Simulation summary

HfO₂(1̄11) (monoclinic, hydroxylated, terminal OH 2.3/nm², bridging OH 2.3/nm²), reaction C4H9S* → C4H8 + S* + H* at a full inhibitor layer of butanethiol (bound by BuSH + OH* → C4H9S* + H2O; 3.8 per nm²), supercell area of 1.31 nm² by transition-state theory on ωB97M-V//r2SCAN+rVV10 (remark: r2SCAN+rVV10 missed its lab check on layers' densities and losses; with estimated vibrations) → log10 of the forward rate coefficient in s⁻¹ at 250 °C -15.5